Computed values

Calculations on a free-standing (100) film of 6 cation layers cut from antipolar orthorhombic (Pbca) HfO2 (indexed on a 10.0 × 5.2 × 5.0 Å cell, at +3% biaxial strain, bare) with r²SCAN+rVV10 (remark: not checked against measurements; it may have no barrier to the lower form; only metastable) yield a mean interplanar spacing of cation planes 1 and 2 over both film surfaces, indexed from each surface inwards of 2.162 Å, a mean interplanar spacing of cation planes 2 and 3 over both film surfaces, indexed from each surface inwards of 2.649 Å and a mean interplanar spacing of cation planes 3 and 4 over both film surfaces, indexed from each surface inwards of 2.210 Å.
With r²SCAN+rVV10, we obtain for an unsupported (001) nanosheet comprising 6 cationic layers of orthorhombic Pbcn-Hf0.5Zr0.5O2 (orientation given in the axes of a 5.0 × 5.7 × 5.2 Å cell, Hf planes alternating with Zr planes, 1 H2O per surface, in-plane cell area 28 Å²) (remark: not checked against measurements) a mean interplanar spacing of cation planes 1 and 2 over both film surfaces, indexed from each surface inwards of 2.630 Å, a mean interplanar spacing of cation planes 2 and 3 over both film surfaces, indexed from each surface inwards of 2.604 Å and a mean interplanar spacing of cation planes 3 and 4 over both film surfaces, indexed from each surface inwards of 2.606 Å.
With r²SCAN+rVV10, we obtain for a freestanding (001)-oriented ZrO2 thin film 6 cation layers thick, cut from the ferroelectric orthorhombic Pca2_1 phase (polarized along c, with OH⁻ and H⁺ bound to the positive and negative surfaces respectively, each at a coverage of 1 per 27 Å²) (remark: not checked against measurements) an interlayer spacing between cation layers 1 and 2 (numbered from the positively polarized surface) of 2.441 Å, an interlayer spacing between cation layers 2 and 3 (numbered from the positively polarized surface) of 2.526 Å, an interlayer spacing between cation layers 3 and 4 (numbered from the positively polarized surface) of 2.526 Å, an interlayer spacing between cation layers 4 and 5 (numbered from the positively polarized surface) of 2.553 Å and an interlayer spacing between cation layers 5 and 6 (numbered from the positively polarized surface) of 2.508 Å.
With r²SCAN+rVV10, we obtain for a freestanding rutile-type TiO2 (P42/mnm) nanosheet with (100) faces and a thickness of 6 cation layers (2×2 slab, coverage of 1 H2O per 54 Å² on each face) (remark: not checked against measurements) a mean interplanar spacing of cation planes 1 and 2 over both film surfaces, indexed from each surface inwards of 2.248 Å, a mean interplanar spacing of cation planes 2 and 3 over both film surfaces, indexed from each surface inwards of 2.336 Å and a mean interplanar spacing of cation planes 3 and 4 over both film surfaces, indexed from each surface inwards of 2.271 Å.
With r²SCAN+rVV10, we obtain for a freestanding rutile-type GeO2 (P42/mnm) nanosheet with (101) faces and a thickness of 6 cation layers (2×1 slab, coverage of 2 HCl per 46 Å² on each face) (remark: not checked against measurements) a mean interplanar spacing of cation planes 1 and 2 over both film surfaces, indexed from each surface inwards of 2.386 Å, a mean interplanar spacing of cation planes 2 and 3 over both film surfaces, indexed from each surface inwards of 2.416 Å and a mean interplanar spacing of cation planes 3 and 4 over both film surfaces, indexed from each surface inwards of 2.405 Å.
With r²SCAN+rVV10, we obtain for a free-standing wurtzite (P6_3mc) GaN(10-10) slab with 6 cation layers (nothing adsorbed on either face) (remark: not checked against measurements) a mean interplanar spacing of cation planes 1 and 2 over both film surfaces, indexed from each surface inwards of 2.683 Å, a mean interplanar spacing of cation planes 2 and 3 over both film surfaces, indexed from each surface inwards of 2.745 Å and a mean interplanar spacing of cation planes 3 and 4 over both film surfaces, indexed from each surface inwards of 2.751 Å.
With r²SCAN+rVV10, we obtain for the 6-cation-layer α-Ga2O3(11-20) slab (corundum, R-3c) in vacuum (top and bottom surfaces each with 4 H2O added per 39 Å², Miller indices of the 5.0 × 5.0 × 13.4 Å cell) (remark: not checked against measurements; some molecules are loosely bound and turn easily; sensitive to the arrangement of H) a d_1,2 (cation layers numbered from the higher-E_vac surface) of 2.505 Å, a d_2,3 (cation layers numbered from the higher-E_vac surface) of 2.490 Å, a d_3,4 (cation layers numbered from the higher-E_vac surface) of 2.494 Å, a d_4,5 (cation layers numbered from the higher-E_vac surface) of 2.490 Å and a d_5,6 (cation layers numbered from the higher-E_vac surface) of 2.505 Å.
With r²SCAN+rVV10, we obtain for free-standing SnO2(100) (α-PbO2-type parent phase, Pbcn, No. 60, thickness of 6 cation layers) (top and bottom surfaces each with 2 HF added per 30 Å², Miller indices of the 4.7 × 5.7 × 5.2 Å cell) (remark: not checked against measurements) a mean interplanar spacing of cation planes 1 and 2 over both film surfaces, indexed from each surface inwards of 2.365 Å, a mean interplanar spacing of cation planes 2 and 3 over both film surfaces, indexed from each surface inwards of 2.363 Å and a mean interplanar spacing of cation planes 3 and 4 over both film surfaces, indexed from each surface inwards of 2.365 Å.
With r²SCAN+rVV10, we obtain for a free-standing (0001) film of 4 cation layers cut from layered hexagonal (P63/mmc) AlN (indices in the a, b, c = 3.3, 3.3, 4.1 Å setting, adsorbate-free) (remark: not checked against measurements) a mean interplanar spacing of cation planes 1 and 2 over both film surfaces, indexed from each surface inwards of 2.000 Å and a mean interplanar spacing of cation planes 2 and 3 over both film surfaces, indexed from each surface inwards of 2.083 Å.